Computed values

| Formula | Symmetry | System | experiment | Theory | Remark | E_surf [J/m2] |
|---|---|---|---|---|---|---|
| orthorhombic Nb2 O8 Ti1 W1 | Cmmm | (010) facet, 10.3 Å film | - | GGA-PBEsol | - | 1.05 |
| tetragonal Al4 Rh1 Ru3 | I4/mmm | (100) facet, 10.5 Å film | - | r²SCAN | - | 2.46 |
| Ag | - | (311) facet, 12.2 Å film | Ag (Fm-3m): mean surface energy 1.12 J/m² (at the melting point) | mBEEF | doubtful: it includes the strain energy of another functional's geometry | 0.77 |
| hexagonal Ga1 Ru1 U1 | P-62m | (10-10) facet, 17.4 Å film | - | BEEF-vdW | doubtful: it includes the strain energy of another functional's geometry | 1.57 |
| La2CoMnO6 | R-3 | (11-20) surface, 10.9 Å film | - | r²SCAN | - | 1.03 |
| trigonal Cu2 Pt1 | P-3m1 | (10-10) facet, 4.6 Å film | - | TM | doubtful: it includes the strain energy of another functional's geometry | 2.26 |
| rhombohedral Al2 Mn2 V3 | R-3m | (10-11) facet, 10.6 Å film | - | r²SCAN | doubtful | 2.45 |
| tetragonal Ge1 La1 Ni1 | P4/nmm | (100) facet, 4.2 Å film | - | GGA-PBEsol | - | 1.17 |
| triclinic In5 Mg4 Zn1 | P-1 | (001) facet, 13.5 Å film | - | r²SCAN | - | 0.62 |
| KGeF2Cl | P21/m | (010) surface, 8.8 Å film | - | r2SCAN+D3(BJ) | - | 0.24 |
| Ti5Pd3 | P4/mmm | (110) surface, 10.2 Å film | - | vdW-DF2 | doubtful: it includes the strain energy of another functional's geometry | 1.69 |
| tetragonal Co2 Ni1 W1 | I-4m2 | (100) facet, 7.1 Å film | - | LDA | doubtful: it includes the strain energy of another functional's geometry | 3.60 |
| WB2 | R-3m | (11-20) surface, 7.5 Å film | - | PET-OMat-S (machine-learned potential) | - | 2.99 |
| tetragonal Cl2 Fr4 O1 | I4/mmm | (100) facet, 5.8 Å film | - | HISS | doubtful: it includes the strain energy of another functional's geometry | 0.05 |
| cubic Al1 Cu1 Pt1 | F-43m | (110) facet, 10.2 Å film | - | r2SCAN+SOC | - | 1.34 |
| monoclinic Al2 Ga1 In3 N6 | C2 | (100) facet, 5.0 Å film | - | HSE06 | - | 1.89 |
| tetragonal Ag2 In2 Sn1 | P4/mbm | (100) facet, 8.2 Å film | - | HSE06 | doubtful: it includes the strain energy of another functional's geometry | 0.53 |
| tetragonal Al1 Zn7 | I4/mmm | (100) facet, 3.9 Å film | - | HISS | doubtful: it includes the strain energy of another functional's geometry | 1.00 |
| ZrNbSb | Pnma | (100) surface, 11.0 Å film | - | MACE-MPA-0 (machine-learned potential) | - | 1.85 |
| tetragonal Br1 Cl1 Cu1 O2 Sr2 | I4mm | (100) facet, 3.9 Å film | - | r²SCAN | - | 0.75 |
| 6R-CaSi2 | R-3m | (11-20) facet, 7.7 Å film | - | GGA-PBEsol | - | 1.00 |
| rhombohedral Co1 Ni1 Pt1 Si3 | R3m | (11-20) facet, 5.6 Å film | - | r²SCAN | doubtful: the cells may differ in a second way, such as a distortion that only some of them made, so their differences needn't come from the stated change | 1.71 |
| orthorhombic In3 Ir1 | Pnma | (110) facet, 8.3 Å film | - | PET-OMAD-S (machine-learned potential) | - | 0.91 |
| monoclinic Ni5 Rh1 Ti6 | C2/m | (100) facet, 19.1 Å film | - | GGA-PBEsol | - | 2.07 |